DFT results

crystal & symmetry & case & theory & result & expt. \\
\hline
Cu₂MgS₄Si & #121 & - & r2SCAN & crystallographic density Dx 3.444 g/cc; mean nearest-neighbor separation 2.220 angstrom; a-axis lattice constant 5.386 angstrom; lattice constant c 10.23 angstrom; average of the 4 shortest interatomic distances from the Mg site 2.457 angstrom & Cu2MgS4Si (phase not stated): density 3.392 g/cm³ (X-ray density, orthorhombic) \\
Al₂Te₃ & #166 & - & r2SCAN+rVV10 & crystallographic density Dx 5.306 g/cc; mean nearest-neighbor separation 2.746 angstrom; a-axis lattice constant 4.005 angstrom; lattice constant c 29.53 angstrom; average of the 6 shortest interatomic distances from the Al site 2.836 angstrom & Al2Te3 (defect wurtzite): density 4.5 g/cm³ \\
AuCu₂La & #123 & - & r2SCAN & crystallographic density Dx 9.486 g/cc; mean nearest-neighbor separation 3.049 angstrom; a-axis lattice constant 4.312 angstrom; lattice constant c 4.359 angstrom; average of the 12 shortest interatomic distances from the Cu site 3.060 angstrom & - \\
Be₃Mg₃Se₄Te₂ & #156 & - & r2SCAN & crystallographic density Dx 3.922 g/cc; mean nearest-neighbor separation 2.393 angstrom; a-axis lattice constant 4.030 angstrom; lattice constant c 20.20 angstrom; average of the 4 shortest interatomic distances from the Mg site 2.590 angstrom & - \\
CeIr & P63/mmc & - & PBEsol & crystallographic density Dx 12.31 g/cc; mean nearest-neighbor separation 2.832 angstrom; a-axis lattice constant 4.287 angstrom; lattice constant c 5.631 angstrom; average of the 6 shortest interatomic distances from the Ce site 2.848 angstrom & - \\
SiSn & Pmm2 & - & r2SCAN & crystallographic density Dx 4.498 g/cc; mean nearest-neighbor separation 2.508 angstrom; a-axis lattice constant 4.257 angstrom; lattice constant b 8.454 angstrom; lattice constant c 6.024 angstrom; average of the 4 shortest interatomic distances from the Sn site 2.655 angstrom & - \\
PbSn & #166 & - & r2SCAN & crystallographic density Dx 6.990 g/cc; mean nearest-neighbor separation 2.907 angstrom; a-axis lattice constant 4.785 angstrom; lattice constant c 46.86 angstrom; average of the 4 shortest interatomic distances from the Pb site 2.940 angstrom & - \\
Hf₂N₂Se & #71 & - & r2SCAN & crystallographic density Dx 8.886 g/cc; mean nearest-neighbor separation 2.249 angstrom; a-axis lattice constant 3.565 angstrom; lattice constant b 4.106 angstrom; lattice constant c 11.85 angstrom; minimum pair distance r_min around Hf sites 2.121 angstrom & - \\
I₆InNa₃ & #148 & - & r2SCAN & crystallographic density Dx 4.121 g/cc; mean nearest-neighbor separation 3.019 angstrom; a-axis lattice constant 7.941 angstrom; lattice constant c 20.92 angstrom; avg. distance from I to its 4 NNs 3.156 angstrom & - \\
Au₂Cs₂Se₅Te & #5 & - & r2SCAN & crystallographic density Dx 5.737 g/cc; mean nearest-neighbor separation 2.670 angstrom; a-axis lattice constant 6.731 angstrom; lattice constant b 13.73 angstrom; lattice constant c 7.819 angstrom; β (conventional cell) 108.8 degrees & - \\
BaBiO₆SrTa & #146 & - & r2SCAN & crystallographic density Dx 7.678 g/cc; mean nearest-neighbor separation 2.142 angstrom; a-axis lattice constant 6.053 angstrom; lattice constant c 14.54 angstrom; avg. distance from Ba to its 3 NNs 2.663 angstrom; avg. distance from Sr to its 3 NNs 2.541 angstrom & - \\
AlGa3Se6 & Cm & - & r2SCAN & crystallographic density Dx 4.199 g/cc; mean nearest-neighbor separation 2.380 angstrom; a-axis lattice constant 13.16 angstrom; lattice constant b 7.128 angstrom; lattice constant c 7.100 angstrom; β (conventional cell) 122.5 degrees & - \\
AuBaGeSr & #160 & - & r2SCAN & crystallographic density Dx 5.343 g/cc; mean nearest-neighbor separation 2.979 angstrom; a-axis lattice constant 4.570 angstrom; lattice constant c 25.49 angstrom; average of the 3 shortest interatomic distances from the Au site 2.640 angstrom & - \\
Cd₂Mg₃Se₆Zn & #115 & - & r2SCAN & crystallographic density Dx 4.372 g/cc; mean nearest-neighbor separation 2.563 angstrom; a-axis lattice constant 4.214 angstrom; lattice constant c 17.91 angstrom; average of the 4 shortest interatomic distances from the Se site 2.583 angstrom & - \\
BaPd₄Sn₄Sr & #2 & - & PBEsol & crystallographic density Dx 7.827 g/cc; mean nearest-neighbor separation 2.775 angstrom; a-axis lattice constant 6.217 angstrom; lattice constant b 6.354 angstrom; lattice constant c 6.576 angstrom; avg. distance from Ba to its 18 NNs 3.647 angstrom & - \\
Na2TiF6 & P-31m & - & r2SCAN & crystallographic density Dx 3.011 g/cc; mean nearest-neighbor separation 1.968 angstrom; a-axis lattice constant 5.353 angstrom; lattice constant c 4.619 angstrom; avg. distance from Na to its 6 NNs 2.282 angstrom & Na2TiF6 (hexagonal, P-3m1): density 2.78 g/cm³ \\
AgCuIn₄ & #123 & - & r2SCAN & crystallographic density Dx 7.805 g/cc; mean nearest-neighbor separation 2.760 angstrom; a-axis lattice constant 4.523 angstrom; lattice constant c 6.559 angstrom; average of the 8 shortest interatomic distances from the Cu site 2.742 angstrom & - \\
Ca2AlGaSb2O10 & C2 & - & r2SCAN & crystallographic density Dx 4.785 g/cc; mean nearest-neighbor separation 1.900 angstrom; a-axis lattice constant 6.721 angstrom; lattice constant b 9.027 angstrom; lattice constant c 7.297 angstrom; β (conventional cell) 114.5 degrees & - \\
Ga₂LaMgPd & #22 & - & r2SCAN & crystallographic density Dx 6.527 g/cc; mean nearest-neighbor separation 2.720 angstrom; a-axis lattice constant 6.118 angstrom; lattice constant b 6.119 angstrom; lattice constant c 11.12 angstrom; average of the 4 shortest interatomic distances from the Mg site 2.650 angstrom & - \\
ZnTaN2 & P4/mmm & - & r2SCAN & crystallographic density Dx 11.11 g/cc; mean nearest-neighbor separation 2.157 angstrom; a-axis lattice constant 3.084 angstrom; lattice constant c 4.314 angstrom; average of the 6 shortest interatomic distances from the Zn site 2.173 angstrom & - \\
Ca2Zn4SiGe3 & Amm2 & - & r2SCAN & crystallographic density Dx 5.184 g/cc; mean nearest-neighbor separation 2.619 angstrom; a-axis lattice constant 6.010 angstrom; lattice constant b 5.998 angstrom; lattice constant c 10.44 angstrom; avg. distance from Si to its 5 NNs 2.476 angstrom & - \\
B2 AlRu & - & +0.75% biaxial strain parallel to (110) & r2SCAN & crystallographic density Dx 7.943 g/cc; mean nearest-neighbor separation 2.580 angstrom; distance from ruthenium to the closest atom in its first coordination shell 2.580 angstrom; longest Ru–neighbour distance in the first coordination sphere 2.602 angstrom; lattice strain Δd/d0 of the (110) planes -0.523 % & unstrained AlRu (B2, Pm-3m): density 7.95 g/cm³ \\
B₂CSe & #122 & - & r2SCAN & crystallographic density Dx 4.742 g/cc; mean nearest-neighbor separation 1.775 angstrom; a-axis lattice constant 4.322 angstrom; lattice constant c 8.442 angstrom; average of the 4 shortest interatomic distances from the Se site 2.094 angstrom & - \\
B₆Mo₂W & #166 & - & r2SCAN & crystallographic density Dx 9.262 g/cc; mean nearest-neighbor separation 1.924 angstrom; a-axis lattice constant 5.270 angstrom; lattice constant c 9.853 angstrom; avg. distance from Mo to its 12 NNs 2.412 angstrom; avg. distance from W to its 12 NNs 2.397 angstrom & - \\